Simulation summary

According to r²SCAN, V2Al4O9 (No. 165) has an E(first peak) − E(first inflection) of 1.3 eV.
At the r²SCAN level, alpha-FeNaO2 shows an E(first peak) − E(first inflection) of 0.7 eV.
At the r²SCAN level, YAP (AlYO3) (element: O, hole: whole) shows an E(first peak) − E(first inflection) of 2.1 eV.
According to r²SCAN, NH4Cu4(PO3F)4Cl (P4/nmm) has an E(first peak) − E(first inflection) of 0.4 eV.
At the r²SCAN level, francisite-type YCu3O8Se2Cl shows an E(first peak) − E(first inflection) of -1.2 eV.
According to r²SCAN, Gd3CuO6 (P-1) has an E(first peak) − E(first inflection) of 0.4 eV.
At the r²SCAN level, NiTm2BaO5 (No. 71) shows an E(first peak) − E(first inflection) of 5.6 eV.
According to r²SCAN, La4NCl5 (No. 12) has an E(first peak) − E(first inflection) of 0.6 eV.
At the r²SCAN level, HfSBr (No. 59) shows an E(first peak) − E(first inflection) of 3.4 eV.
At the r²SCAN level, beta-CrPO4 shows an E(first peak) − E(first inflection) of 0.9 eV.
According to r²SCAN, BaCrP2O7 (P-1) has an E(first peak) − E(first inflection) of 2.3 eV.
At the r²SCAN level, popovite (Cu5O10As2) shows an E(first peak) − E(first inflection) of 3.5 eV.
According to r²SCAN, Nd4N2Cl3 (P-3m1) has an E(first peak) − E(first inflection) of 0.7 eV.